When the reaction O-SiMe2(OMe)* + O3 → O-SiMe(OMe)(OOOMe)* (oxidant's insertion; following O-H* + SiMe2(OMe)2 → O-SiMe2(OMe)* + MeOH; the grafted Si is bonded to one O of the surface) on α-cristobalite SiO<sub>2</sub>(101) terminated by 4.9 non-geminal single silanol groups per nm² (surface supercell of 1.63 nm²) is calculated with rev-vdW-DF2//r2SCAN+rVV10 (remark: not checked against measurements), the adsorption energy before reaction (negative if bound) is -0.27 eV and the reaction energy ΔE, separated reactants → product is -2.73 eV.